the TiAlN2(001) [rock salt (100)]/FeAl3Si2(001) interface was studied in r2SCAN+rVV10, where its interface separation energy equals 2.46 J m⁻², its shortest distance across the interface equals 2.02 Å and its work function of the film minus that of the substrate equals -2.51 eV.
In0.25Ga0.75As on (001) GaAs with Bi substitution for As at the interface (1.56·10¹⁴ at./cm²) was studied in HSE06, where its dopant energy on the As sublattice deep inside GaAs, relative to the primary interface site equals 0.01 eV, its energy with respect to the main interfacial site when substituting for arsenic in the fourth atomic layer of GaAs equals 0.00 eV, its E(As site, 2nd GaAs atomic layer) − E(main interface site) equals 0.00 eV and its dopant energy on the As sublattice deep inside In0.25Ga0.75As, relative to the primary interface site equals 0.02 eV.
the InGaP2(112) [zincblende (110)]/CuInSe2(110) heterojunction, lattice match 2 was studied in r2SCAN+rVV10 with dielectric-dependent hybrid r2SCAN band edges (remark: not checked against measurements), where its VBM of the film relative to the substrate equals -0.22 eV and its CBM of the film relative to the substrate equals 0.90 eV.
In(101) deposited on AlF3(11−20) was studied in r2SCAN+rVV10, where its interfacial spacing d equals 2.96 Å.